Crystal; Symmetry; System; Theory; Remark; Result
rutile TiO2; P42/mnm; Ag on Ti's site, charge -3, atom: O with 2 Ti at 1.82 to 1.85 Å and 1 Ag at 2.27 Å, 2.3 Å from the defect; PBEsol ΔSCF on r²SCAN geometries; such values missed their lab check; core-level O 1s binding-energy shift (relative to the perfect crystal) -0.21 eV
bare InP(110); -; O atom (bonded to O, and to P of the surface) of intact adsorbed O2, coverage 0.68 per nm²; PBEsol ΔSCF on r²SCAN+rVV10 geometries; "not checked against measurements; a bond of the surface opens; less sure, as electrons probably drifted into a level that the hole pulls down"; core-level O 1s binding-energy shift (relative to O bonded to 2 H in gaseous H2O) -2.90 eV
SiO2 on the polar faces of 4H-SiC; -; "O atom (bonded to 2 Si at 1.61 to 1.62 Å with an angle of 156°; 3.1 Å from the defect's centre; 2.0 Å into the amorphous SiO2 from the interface at the C face (000-1) of 4H-SiC) at a C dangling bond (backed by three Si) with P in place of the C (charge 0; 0.3 Å into the 4H-SiC from the interface at the C face (000-1) of 4H-SiC) in a stack"; r²SCAN ΔSCF on HSE06 geometries; "atoms' shifts narrowly missed their lab check; one small model of the interface"; core-level O 1s binding-energy shift (relative to the mean line inside the amorphous SiO2 without the defect) -0.39 eV
SiO2/Si0.75Ge0.25(001) with the substrate at its relaxed lattice constant; -; "O atom (bonded to 2 Si at 1.62 to 1.68 Å with an angle of 116°; 3.0 Å from the defect's centre; 0.4 Å into the amorphous SiO2 from the interface) at a Ge dangling bond (backed by two Si and one Ge) (charge 0; spin moment 1 μB; 1.4 Å into the Si0.75Ge0.25 from the interface) in a stack"; HSE06 ΔSCF; "atoms' shifts narrowly missed their lab check; one small model of the interface; the alloy is an ordered stand-in; the mean of any spin-split line"; core-level O 1s binding-energy shift (relative to the mean line inside the amorphous SiO2 without the defect) -1.40 eV
α-cristobalite SiO2(101) with 4.9 single silanols per nm²; -; "O atom (in H3O2Si; bonded to H and O; accepting an H bond from O, donating an H bond to O) of the adsorbed product of the step O-SiH3* + H2O2 → O-SiH2(OOH)* + H2 (earlier: SiH3(NiPr2) binds at O-H and loses NiPr2 as HNiPr2), coverage 0.61 per nm²"; r²SCAN ΔSCF on r²SCAN+rVV10 geometries; "not checked against measurements; the product may have lower forms; less sure, as electrons probably drifted into a level that the hole pulls down"; "core-level O 1s binding-energy shift (relative to O bonded to H and O in gaseous H2O2) -1.35 eV; final-state (screening) part of the O 1s shift (relative to O bonded to H and O in gaseous H2O2) -1.78 eV"
amorphous oxide with a metal composition of In:Ga:Zn = 2:3:1; -; O atom (neighbours Ga at 1.86 Å (which has 4 O), In at 2.08 Å (5 O), In at 2.09 Å (6 O)), undefected host, quenched structure no. 5; LAK ΔSCF on r²SCAN geometries; "not checked against measurements; a learned potential made the glass"; core-level O 1s binding-energy shift (relative to its element's mean in the defect-free film) -0.20 eV
amorphous In-Ga-Zn oxide (In:Ga:Zn = 2:1:2); -; "O atom (neighbours Ga at 1.86 Å (which has 4 O), Zn at 2.00 Å (4 O), In at 2.19 Å (5 O), In at 2.57 Å (4 O); 2.23 Å from the defect) at an O vacancy (charge 0; the missing O was bonded to 2 In and 1 Ga; nearest metals In at 1.5 Å, In at 2.0 Å, Ga at 2.1 Å, Ga at 3.2 Å and Zn at 3.4 Å)"; HSE06 ΔSCF on r²SCAN geometries; "not checked against measurements; a learned potential made the glass"; core-level O 1s binding-energy shift (relative to its element's mean in the defect-free film) -0.07 eV
amorphous Al2O3 on an amorphous InGaZnO4 substrate; -; "O atom (bonded to 2 Al at 1.72 Å with an angle of 133°; 2.8 Å from the defect's centre; 2.1 Å into the amorphous Al2O3 from the interface) at an O vacancy with added N (charge -1; 1.8 Å into the amorphous Al2O3 from the interface) in a stack"; HSE06 ΔSCF; "atoms' shifts narrowly missed their lab check; one small model of the interface"; core-level O 1s binding-energy shift (relative to the same atom without the defect) -0.66 eV
MgO; Fm-3m; Al on Mg's site next to a vacancy of O, charge +1, atom: O with 1 Al at 1.94 Å and 5 Mg at 2.12 to 2.26 Å, 1.9 Å from the defect; HSE06 ΔSCF on r²SCAN geometries; such values missed their lab check; core-level O 1s binding-energy shift (relative to the perfect crystal) 0.78 eV
SiO2 on Si(110); -; "O atom (bonded to 1 B at 1.35 Å and 1 Si at 1.60 Å with an angle of 151°; bonded to the added B; 4.2 Å into the amorphous SiO2 from the interface) at a Si dangling bond (backed by three O) with B in place of the Si (charge 0; 4.1 Å into the amorphous SiO2 from the interface) in a stack"; PBEsol ΔSCF on HSE06 geometries; "atoms' shifts narrowly missed their lab check; one small model of the interface"; "core-level O 1s binding-energy shift (relative to the mean line inside the amorphous SiO2 without the defect) 0.02 eV; initial-state part of the O 1s shift (relative to the mean line inside the amorphous SiO2 without the defect) -0.08 eV; final-state (screening) part of the O 1s shift (relative to the mean line inside the amorphous SiO2 without the defect) 0.10 eV"
amorphous oxide with a metal composition of In:Ga:Zn = 3:2:1; -; "O atom (of a hydroxyl; neighbours Ga at 1.82 Å (which has 4 O), In at 2.20 Å (4 O); H at 0.979 Å; 0.98 Å from the defect) at interstitial H (charge -1; as a hydroxyl; nearest metals Ga at 2.4 Å, In at 2.8 Å, In at 3.0 Å, In at 3.2 Å and Ga at 3.2 Å)"; HSE06 ΔSCF on r²SCAN geometries; "a learned potential made the glass; it may ionize in a larger cell; metals trap two of the electrons, and in HSE06 such forms are almost never as stable as charge +1; includes a lasting rearrangement of the glass; without the cell's charged background, about 0.2 eV higher per unit of positive charge"; core-level O 1s binding-energy shift (relative to its element's mean in the defect-free film) 0.95 eV
non-crystalline InGaZnO4 formed by cooling at 270 kelvin per picosecond; -; "O atom (of a hydroxyl; neighbours In at 2.10 Å (which has 5 O), Zn at 2.14 Å (4 O), Zn at 2.23 Å (4 O); H at 0.975 Å; 0.97 Å from the defect) at interstitial H (charge +1; as a hydroxyl; nearest metals Zn at 2.3 Å, Zn at 2.6 Å, In at 2.7 Å, Ga at 2.7 Å and Zn at 2.7 Å)"; HSE06 ΔSCF on r²SCAN geometries; "a learned potential made the glass; without the cell's charged background, about 0.2 eV higher per unit of positive charge"; core-level O 1s binding-energy shift (relative to its element's mean in the defect-free film) 1.54 eV
indium zinc oxide (amorphous, 2 In per 1 Zn); -; "O atom (neighbours Zn at 1.95 Å (which has 4 O), Zn at 1.99 Å (4 O), In at 2.14 Å (5 O), In at 2.52 Å (6 O); 3.9 Å from the defect) at an O vacancy (charge +2; the missing O was bonded to 4 In; nearest metals In at 2.3 Å, In at 2.4 Å, In at 2.5 Å, In at 2.8 Å and Zn at 3.4 Å)"; LAK ΔSCF on r²SCAN geometries; "not checked against measurements; a learned potential made the glass; without the cell's charged background, about 0.2 eV higher per unit of positive charge"; core-level O 1s binding-energy shift (relative to its element's mean in the defect-free film) 0.15 eV
a-Al2O3 between two Mo(110) contacts (6.2 extra O/nm²); -; "O atom (bonded to 2 Al at 1.72 to 1.86 Å and 1 La at 2.29 Å; bonded to the added La; 3.5 Å into the amorphous Al2O3 from the electrode's outer plane) at La on Al's site (2.4 Å into the amorphous Al2O3 from the electrode's outer plane) in a stack"; r²SCAN ΔSCF; "atoms' shifts narrowly missed their lab check; one small model of the interface; the stack has a lower, rebuilt form"; core-level O 1s binding-energy shift (relative to the same atom without the defect) -0.63 eV
monoclinic HfO2; P21/c, No. 14; pair made of the hydrogen interstitial and lanthanum replacing hafnium, charge 0, atom: O with 2 Hf at 1.98 to 2.10 Å and 1 La at 2.24 Å, 2.2 Å from the defect; PBEsol ΔSCF on r²SCAN geometries; such values missed their lab check; "core-level O 1s binding-energy shift (relative to the same site in the perfect crystal) -0.35 eV; core-level O 1s binding-energy shift (relative to the mean over O's sites in the perfect crystal) -0.59 eV"
amorphous HfO2 on amorphous In3GaZn2O8; -; "O atom (bonded to 2 Hf at 1.97 to 2.03 Å and 1 Zn at 2.16 Å; 5.2 Å from the defect's centre; 1.3 Å into the amorphous HfO2 from the interface) at an O vacancy with added 2 H (charge +2; 0.4 Å into the amorphous In3GaZn2O8 from the interface) in a stack"; PBEsol ΔSCF on HSE06 geometries; "atoms' shifts narrowly missed their lab check; one small model of the interface"; "core-level O 1s binding-energy shift (relative to the same atom without the defect) 0.44 eV; initial-state part of the O 1s shift (relative to the same atom without the defect) 0.44 eV; final-state (screening) part of the O 1s shift (relative to the same atom without the defect) 0.00 eV"
(0001) GaN capped with Al2O3; -; "O atom (bonded to 3 Al at 1.73 to 1.86 Å; 3.0 Å from the defect's centre; 2.9 Å into the amorphous Al2O3 from the interface at the Ga face (0001) of GaN) at an O vacancy with added H (charge +1; 0.7 Å into the amorphous Al2O3 from the interface at the Ga face (0001) of GaN) in a stack"; PBEsol ΔSCF on HSE06 geometries; "atoms' shifts narrowly missed their lab check; one small model of the interface; the glass has partly ordered"; "core-level O 1s binding-energy shift (relative to the mean line inside the amorphous Al2O3 without the defect) -0.07 eV; initial-state part of the O 1s shift (relative to the mean line inside the amorphous Al2O3 without the defect) -0.06 eV; final-state (screening) part of the O 1s shift (relative to the mean line inside the amorphous Al2O3 without the defect) -0.01 eV"
HfO2-on-silicon system with (001) substrate orientation; -; "O atom (bonded to 2 Si at 1.66 to 1.67 Å with an angle of 142°; 1.7 Å from the defect's centre; 0.1 Å into the amorphous HfO2 from the interface) at a Si dangling bond (backed by two Si and one O) (charge 0; spin moment 1 μB; 0.5 Å into the Si from the interface) in a stack"; PBEsol ΔSCF on HSE06 geometries; "atoms' shifts narrowly missed their lab check; one small model of the interface; the mean of any spin-split line"; core-level O 1s binding-energy shift (relative to the mean line inside the amorphous HfO2 without the defect) 0.80 eV
m-HfO2(001) on a-SiO2; -; "O atom (bonded to 2 Si at 1.62 to 1.65 Å with an angle of 119°; 5.2 Å from the defect's centre; 1.2 Å into the amorphous SiO2 from the interface) at an O vacancy (charge -2; 2.5 Å into the monoclinic HfO2 from the interface) in a stack"; PBEsol ΔSCF on HSE06 geometries; "atoms' shifts narrowly missed their lab check; one small model of the interface; includes this model's interface dipole"; "core-level O 1s binding-energy shift (relative to the mean line inside the monoclinic HfO2 without the defect) 0.82 eV; initial-state part of the O 1s shift (relative to the mean line inside the monoclinic HfO2 without the defect) -0.40 eV; final-state (screening) part of the O 1s shift (relative to the mean line inside the monoclinic HfO2 without the defect) 1.22 eV"
bare θ-TaN(0001), ending in Ta; -; "O atom (in C6MoO6; bonded to C, and to 2 Ta of the surface; one of 2 alike) of reacted Mo(CO)6 (split into C5MoO5 (on Ta) and CO (on Ta)), coverage 1.12 per nm²"; PBEsol ΔSCF on r²SCAN+rVV10 geometries; "not checked against measurements; the surface is metastable, as it has a lower form; other products may be lower"; core-level O 1s binding-energy shift (relative to O bonded to C in gaseous hexacarbonylmolybdenum, after adding the adsorbate-free surface's work function) -2.70 eV
amorphous Al2O3 on an amorphous SiO2 substrate; -; "O atom (bonded to 4 Al at 1.82 to 2.04 Å; 4.3 Å from the defect's centre; 5.4 Å into the amorphous Al2O3 from the interface) at an O vacancy (charge +2; 3.7 Å into the amorphous Al2O3 from the interface) in a stack"; r²SCAN ΔSCF on HSE06 geometries; "atoms' shifts narrowly missed their lab check; one small model of the interface; includes a wider rearrangement of the stack"; core-level O 1s binding-energy shift (relative to the mean line inside the amorphous Al2O3 without the defect) 1.22 eV
TaN(001)/a-Al2O3/TaN(001) stack; -; "O atom (bonded to 2 Al at 1.70 to 1.74 Å with an angle of 126°; 4.0 Å into the amorphous Al2O3 from the electrode's outer plane) in a stack"; PBEsol ΔSCF on r²SCAN geometries; "atoms' shifts narrowly missed their lab check; one small model of the interface; the stack has a lower, rebuilt form; the shift's zero is unsure by a few tenths of an eV"; "core-level O 1s binding-energy shift (relative to the mean line 3 to 5.5 Å from the metal in the amorphous Al2O3) -0.90 eV; initial-state part of the O 1s shift (relative to the mean line 3 to 5.5 Å from the metal in the amorphous Al2O3) -0.75 eV; final-state (screening) part of the O 1s shift (relative to the mean line 3 to 5.5 Å from the metal in the amorphous Al2O3) -0.15 eV"
clean monoclinic ZrO2(-111) surface; -; O atom (bonded to O and 2 Zr of the surface) of adsorbed atomic O, adsorbed at a surface density of 0.75 × 10¹⁴ per cm²; PBEsol ΔSCF on r²SCAN+rVV10 geometries; "not checked against measurements; less sure, as electrons probably drifted into a level that the hole pulls down"; core-level O 1s binding-energy shift (relative to O bonded to 2 H in gaseous H2O) -2.31 eV
indium gallium oxide (amorphous, 2 In per 1 Ga); -; "O atom (neighbours In at 2.09 Å (which has 5 O), In at 2.10 Å (5 O), In at 2.23 Å (6 O); 2.7 Å from the defect) at an O vacancy holding one H (charge +1; as H on metal; the missing O was bonded to 2 In and 1 Ga; nearest metals Ga at 2.0 Å, In at 2.1 Å, In at 2.2 Å, In at 3.4 Å and In at 3.6 Å)"; r²SCAN ΔSCF; "not checked against measurements; a learned potential made the glass; includes a lasting rearrangement of the glass; without the cell's charged background, about 0.2 eV higher per unit of positive charge"; core-level O 1s binding-energy shift (relative to its element's mean in the defect-free film) -0.25 eV
pristine platinum (111) substrate; -; "O atom (in CO; bonded to C) of the adsorbed product of the step CoCp(CO)2 → Co(C5H5)(CO)* + CO*, adsorbed at a surface density of 0.94 × 10¹⁴ per cm²"; r²SCAN ΔSCF on r²SCAN+rVV10 geometries; "not checked against measurements; not fully relaxed in its magnetic state; the product may have lower forms"; "core-level O 1s binding-energy shift (relative to O bonded to C in gaseous CoCp(CO)2, after adding the adsorbate-free surface's work function) -2.21 eV; initial-state part of the O 1s shift (relative to O bonded to C in gaseous CoCp(CO)2, after adding the adsorbate-free surface's work function) 0.54 eV; final-state (screening) part of the O 1s shift (relative to O bonded to C in gaseous CoCp(CO)2, after adding the adsorbate-free surface's work function) -2.75 eV"
amorphous oxide with a metal composition of In:Ga:Zn = 3:1:1; -; O atom (neighbours Ga at 1.88 Å (which has 5 O), Ga at 2.00 Å (5 O), In at 2.17 Å (6 O)), undefected host, quenched structure no. 5; r²SCAN ΔSCF; "not checked against measurements; a learned potential made the glass"; core-level O 1s binding-energy shift (relative to its element's mean in the defect-free film) -0.03 eV